According to r2SCAN+U, MgCrSF₅ in P1 has a bulk-to-shear modulus ratio of 2.87, a compressional wave velocity of 2.86 km s⁻¹, a speed of sound (transverse waves) of 1.39 km s⁻¹, a mean acoustic wave velocity of 1.57 km s⁻¹, a ΘD of 178 K and a minimum phonon thermal conductivity of 0.46 W/mK. At the DFT-r2SCAN level, Y4GeSeS2 in P2/m (remark: metallic, and in good metals electrons carry most of the heat) shows a bulk-to-shear modulus ratio of 1.53, a compressional wave velocity of 5.51 km s⁻¹, a speed of sound (transverse waves) of 3.25 km s⁻¹, a mean acoustic wave velocity of 3.60 km s⁻¹, a ΘD of 377 K and a minimum phonon thermal conductivity of 0.83 W/mK.